{"formula": "FrRb3I4", "sg": "Cmmm", "xc": "r2SCAN meta-GGA", "ΔEf [eV/atom]": -1.84}
{"formula": "Pb4SiGe3", "sg": "P3m1", "xc": "PET-OMAD-S (machine-learned potential)", "ΔEf [eV/atom]": 0.29}
{"formula": "In3Ga4Sb7", "sg": "R3m", "xc": "r2SCAN meta-GGA", "ΔEf [eV/atom]": -0.21}
{"formula": "Y2PtTe", "sg": "R-3m", "xc": "DFT (PBEsol)", "ΔEf [eV/atom]": -1.26}
{"formula": "K2ZnGeCl6", "sg": "R3", "xc": "DFT (PBEsol)", "ΔEf [eV/atom]": -1.40}
{"formula": "MgZrFe4", "sg": "F-43m", "xc": "MS0", "ΔEf [eV/atom]": -0.11}
{"formula": "Sc5Ga3N8", "sg": "P4mm", "xc": "PET-MAD-S 1.6 (machine-learned potential)", "ΔEf [eV/atom]": -1.43}
{"formula": "Rb2TeBr3Cl3", "sg": "Cm", "xc": "PBEsol+D3(BJ)", "ΔEf [eV/atom]": -1.65}
{"formula": "MgHfO3", "sg": "R-3", "xc": "MS0", "ΔEf [eV/atom]": -3.38}
{"formula": "MgPb3S2Se2", "sg": "R-3m", "xc": "BEEF-vdW", "remark": "doubtful: it includes the strain energy of another functional's geometry", "ΔEf [eV/atom]": -0.76}
{"formula": "BaCaMgTe3", "sg": "Cmcm", "xc": "vdW-DF3-opt2", "ΔEf [eV/atom]": -1.46}
{"formula": "Pt4Sn", "sg": "I4/m", "xc": "RPA@r2SCAN", "ΔEf [eV/atom]": -0.26}
{"formula": "Hf2SnGeO8", "sg": "Cmm2", "xc": "AM05", "remark": "doubtful: it includes the strain energy of another functional's geometry", "ΔEf [eV/atom]": -2.46}
{"formula": "TlSe-type InGaSe2", "xc": "r2SCAN meta-GGA", "ΔEf [eV/atom]": -0.63}
{"formula": "Cr2Ta2C3", "sg": "C2/m", "xc": "DFT-LDA", "remark": "doubtful: it includes the strain energy of another functional's geometry", "ΔEf [eV/atom]": -0.46}
{"formula": "Si2GeSn", "sg": "R-3m", "xc": "HSE06 hybrid DFT", "ΔEf [eV/atom]": 0.13}
{"formula": "YK2BiSeS3", "sg": "Pm", "xc": "r2SCAN+rVV10", "ΔEf [eV/atom]": -1.60}
{"formula": "ZrTa2W3", "sg": "P4/mmm", "xc": "MS1", "ΔEf [eV/atom]": 0.03}
{"formula": "Ir4Sn3Pb5", "sg": "P-43m", "xc": "vdW-DF3-opt1", "ΔEf [eV/atom]": 0.01}
{"formula": "Ti2TaGe6", "sg": "C222", "xc": "HSE06 hybrid DFT", "ΔEf [eV/atom]": -0.39}
{"formula": "Ba2Au2Ag2Sn3Ge", "sg": "C2", "xc": "r2SCAN meta-GGA", "ΔEf [eV/atom]": -0.51}
{"formula": "Ca2ScC3", "sg": "Immm", "xc": "DFT-LDA", "ΔEf [eV/atom]": 0.15}
{"formula": "Cd3HgS2Te2", "sg": "P3m1", "xc": "AM05", "ΔEf [eV/atom]": -0.37}
{"formula": "Ti2NiSi2", "sg": "P4/mbm", "xc": "HSE06 hybrid DFT", "ΔEf [eV/atom]": -0.79}